HSE06 hybrid DFT run on Mg3Zn4Si2 (P-62m, #189) finished: DOS near E_F (about ±0.2 eV) = 0.327 states/eV per atom